When Sn3Pd2Ce in Pbcm is calculated with r2SCAN, the magnetization M is 0.00 μB/atom. We ran r2SCAN+rVV10 on Ba2Sb in Pnma and found that its magnetization M is 0.33 μB/atom.